Calculated properties

- cubic rocksalt (B1) GaN with zinc and germanium substituting 25% and 25% of the cations, respectively, stress-free, one quasi-random Ga24Zn12Ge12N48 cell: r2SCAN+rVV10 effective coordination number of Ga 5.8, mean bond length of Ga 2.103 Å, effective coordination number of Ge 5.7, mean bond length of Ge 2.024 Å, effective coordination number of Zn 5.9, mean bond length of Zn 2.188 Å